Calculated properties

InPt4Sc3 (space group R-3m), (10-10)-oriented surface, thickness t = 5.3 Å by DFT-PBEsol -> DOS within ~0.2 eV of EF 0.600 states/eV per atom
CuInPdTi (space group F-43m), (110)-oriented surface, thickness t = 6.7 Å by DFT (r2SCAN) -> DOS within ~0.2 eV of EF 0.895 states/eV per atom
Ta2W, (001) surface slab, thickness: approx. 10 Å by DFT (LDA) -> DOS within ~0.2 eV of EF 0.878 states/eV per atom
Ir2Rh (space group Immm), (001)-oriented surface, thickness t = 8.1 Å by hybrid DFT (HSE06) -> DOS within ~0.2 eV of EF 0.932 states/eV per atom
TaCoNi2, (100) film, about 7 Å thick, with Fe for the outermost Co by hybrid DFT (HSE06) -> DOS within ~0.2 eV of EF 0.442 states/eV per atom, spin polarisation of the electronic states near the Fermi level 24.92 %, highest spin magnetic moment among all atomic sites 2.940 Bohr magnetons
Ti4MnCo5 (space group P4/mmm), (110) surface, 4.2 Å film by DFT (r2SCAN) (remark: doubtful) -> DOS within ~0.2 eV of EF 0.819 states/eV per atom, spin polarisation of the electronic states near the Fermi level -29.78 %, highest spin magnetic moment among all atomic sites 3.818 Bohr magnetons
NiCu2Zn3 (space group P4/mmm) by DFT-PBEsol -> DOS within ~0.2 eV of EF 0.352 states/eV per atom
C5Ta4W, (100) surface slab, ~14 Å slab cut parallel to {211} of the cubic parent structure, with V occupying the outermost Ta sites by DFT (r2SCAN) -> DOS within ~0.2 eV of EF 0.327 states/eV per atom, spin polarisation of the electronic states near the Fermi level 8.69 %, highest spin magnetic moment among all atomic sites 1.052 Bohr magnetons
NbRh3 (space group Pm-3m), (111)-oriented surface, thickness t = 6.7 Å by HSE12+SOC -> DOS within ~0.2 eV of EF 0.623 states/eV per atom
C4HfMoTa2 (space group C2/m) by HSE12+SOC -> DOS within ~0.2 eV of EF 0.267 states/eV per atom
Al5Ni4Ru (space group C2/m), (110)-oriented surface, thickness t = 7.7 Å by DFT-PBEsol -> DOS within ~0.2 eV of EF 0.504 states/eV per atom
AsHf6Sb2 (space group P-62m), (10-10)-oriented surface, thickness t = 12.9 Å by DFT-PBEsol (remark: doubtful: the cells may differ in a second way, such as a distortion that only some of them made, so their differences needn't come from the stated change) -> DOS within ~0.2 eV of EF 0.668 states/eV per atom